Simulation summary

At the r²SCAN level, URe3C (space group Pm-3m) shows a mean imaginary relative permittivity ε″ due to interband transitions in the 800–2500 nm range of 41.7, a spectrally averaged (700–1350 nm) volume-normalised absorption of a small nanosphere in water of 3.0 μm² per μm³ and a spectrally averaged (400–700 nm) volume-normalised absorption of a small nanosphere in water of 8.5 μm² per μm³.